formula  space group  case  theory  remark  E_ZPL (hole capture, initial charge 0) [eV]  structural relaxation energy after a defect of charge 0 captures a hole [eV]  mean energy of the phonons coupled to hole capture by a centre of charge 0 [meV]  S (Huang–Rhys, lower bound) for h⁺ capture at q = 0  classical hole capture barrier (q = 0) [eV]  300 K emission peak width (FWHM) for capture of a VBM hole by the 0 charge state [eV]
ordered Mg₀.₂₅Zn₀.₇₅Se  P4̄3m  vanadium substitutional on magnesium, ordered alloy  r2SCAN with HSE06 band edges  this method missed its lab check on levels  1.69  0.44  22  20.1  0.89  0.36